Calculations on a surface Hf atom (bonded to 6 O, and to O of the adsorbate; 2.0 Å below the adsorbate-free surface's top heavy atom) beside intact adsorbed acetone on OH-terminated m-HfO2(-111) (terminal OH: 2.3 nm⁻², bridging OH: 2.3 nm⁻²) (adsorption density 0.76 nm⁻²) with PBEsol ΔSCF on r2SCAN+rVV10 geometries (remark: its lab check passed, but had no case like this; its calibration, in a metal, may not carry over; a bond of the surface opens; less sure for a transition metal in a compound) yield a Hf 4f7/2 core ionization energy (relative to the vacuum level of the surface with no adsorbate, calibrated using one experimental peak) of 20.94 eV.